First-principles data

According to r²SCAN+rVV10, ZrSnF6 in P2/c has a Zr 4d orbital occupancy per atom of 1.5, an occupied Zr 4d band center relative to the valence band maximum of -5.22 eV, a Sn 5s orbital occupancy per atom of 1.8, an occupied Sn 5s band center relative to the valence band maximum of -2.69 eV, a Sn 5p orbital occupancy per atom of 0.7 and an occupied Sn 5p band center relative to the valence band maximum of -4.26 eV.
At the r²SCAN level, SrCa3Si2 in Pmc21 shows a formation energy of -0.54 eV per atom.